DFT-LDA predicts that a neutral S vacancy (site 1 of 8) in Ti2SnPtS8 (P3m1) (36-atom cell) (remark: doubtful: the moment doesn't fit the electron count, so bands are partly filled on this k-mesh) has a cell spin magnetic moment of 1.674 μB and a maximum site-projected spin moment of 0.482 μB.